Compound  Symmetry  Case  Theory  Result
Pb3S2Te  C2/m, monoclinic  -  HSE06 hybrid DFT  computed Eg 0.71 eV
CrAu12Ag3  P4/mmm  neutral Ag vacancy (site 1 of 2), 32-atom cell, from the pure elements  DFT (PBEsol)  formation energy E_f 0.75 eV
Ca3InN3  P63/m, hexagonal  neutral vacancy on the Ca sublattice, 28 atoms per supercell  HSE06 hybrid DFT  computed HOMO-LUMO gap 0.097 eV; net magnetic moment of the simulation cell (spin only) 2 μ_B; highest spin moment of any atom 0.710 μ_B
Ir3Rh3Pt  R-3  -  r2SCAN meta-GGA  atomic volume 14.1 Å³ per atom